Calculated properties

Within HSEsol, a sheet of SnH2F2 in P21 (2 layers) is found to have a CBM depth below vacuum of 1.62 eV. A neutral Sc-on-Y antisite in LaYSc2O6 in Pmn21 (40-atom cell, from the pure elements) was studied in vdW-DF (remark: doubtful: it includes the strain energy of another functional's geometry), where its energy of formation equals 0.54 eV. The (010) surface of Y5TiN6 in C2/m (10.1 Å film) was studied in r2SCAN meta-GGA, where its WF equals 2.88 eV. Within r2SCAN+D3(BJ), the point defect Ge_i^{0} in ordered Ge0.75Si0.25C in P-6m2 (32-atom simulation cell, with respect to the elemental phases) is found to have an energy of formation of 1.50 eV. A neutral Si vacancy (next to 4 Si) in Sn4GeSi3 in R3m (32-atom cell, from the pure elements) was studied in r2SCAN meta-GGA, where its energy of formation equals 1.89 eV. Fe2 Na2 O1 Se2 in I4/mmm was studied in PET-OMat-S (machine-learned potential), where its Hill shear modulus equals 27.30 GPa, its Hill Young's modulus EH equals 69.33 GPa, its C11 equals 103.6 GPa, its C12 equals 50.38 GPa, its C13 equals 21.93 GPa and its C33 equals 72.46 GPa. A (100) slab of As1 Ca1 N1 Ni1 in P4/nmm (film thickness 7.3 Å) was studied in r2SCAN meta-GGA, where its WF equals 3.13 eV. Within HSE06 hybrid DFT, a (010) slab of ordered Hg0.4Zn0.6S0.4Te0.6 in Imm2 (film thickness 8.5 Å) is found to have a computed E_gap of 1.35 eV. A (11-20) slab of 4H hexagonal silver (film thickness 8.6 Å) was studied in DFT-LDA (remark: doubtful), where its WF equals 4.60 eV. Experiment gives Ag (Fm-3m) a work function of 4.64 eV. Within r2SCAN meta-GGA, a (101) slab of Br2 Cl4 K2 Mn1 in I4/mmm (film thickness 22.6 Å) is found to have a magnetic moment of 0.33 μB per atom. A (11-20)-oriented film of C4 Ti2 V1 W1 (about 8 Å thick, with tantalum in place of the outermost titanium) was studied in DFT (PBEsol), where its density of states N(E) averaged over approximately EF ± 0.2 eV equals 0.498 states/eV per atom. A neutral Y-on-Ra antisite in Ra2YOsO6 in I4/mmm (40-atom cell) was studied in GAM (remark: not the ground state), where its net μ_spin per cell equals 11 Bohr magnetons and its maximum site-projected spin moment equals 1.881 Bohr magnetons.